DFT results

| formula | symmetry | system | theory | remark | result |
|---|---|---|---|---|---|
| Y2PdCuAl4 | Amm2 | - | PET-MAD-S 1.6 (machine-learned potential) | - | lowest Γ-point phonon frequency excluding acoustic modes (imaginary reported as negative) 101.1 cm⁻¹ |
| Rb2S2Te | Cmc2_1 | - | DFT (r2SCAN) | - | V/N 33 Å^3/atom |
| As2CdMgP2Sn2 | P1 | - | hybrid DFT (HSE06) | - | lowest Γ-point phonon frequency excluding acoustic modes (imaginary reported as negative) 63.25 cm⁻¹ |
| CaCuNiSi2 | I-4m2 | - | SCAN | - | V/N 15 Å^3/atom |
| Ti3AsN2 | P63/mmc | on the lattice of Ti3AuN2 | DFT (LDA) | doubtful: the average over energy may be far from the value at the Fermi level itself, and can even change the other way | DOS near E_F (about ±0.4 eV) 0.636 states/eV per atom |
| CsIF6 | R-3m | - | DFT (r2SCAN) | doubtful | electron effective mass 2.98 m_0 |
| CuGaMgPd | F-43m | - | DFT (r2SCAN) | - | V/N 14 Å^3/atom |
| Pt2W | Immm | -1.5% uniaxial strain along [100] | DFT (PBEsol) | - | V/N 15 Å^3/atom |
| AsLi3 | Pm-3n | - | DFT (PBEsol) | without LO-TO splitting | top zone-centre optical mode 558 cm⁻¹ |
| S4SnZn2 | I-4 | - | hybrid DFT (HSE06) | - | V/N 23 Å^3/atom |
| MgO2Zn | P4/nmm | at 8 GPa | DFT (r2SCAN) | - | lattice parameter a 2.957 Å; unit-cell parameter c 8.368 Å; crystal density 5.522 g/cm³; mean NN distance 2.071 Å; minimum first-shell coordination distance d_min of O 2.063 Å; longest O–neighbour distance in the first coordination sphere 2.123 Å |
| Cr4Ga2TaV | I4/mmm | - | MACE-MPA-0 (machine-learned potential) | - | enthalpy of formation 0.0 eV atom⁻¹ |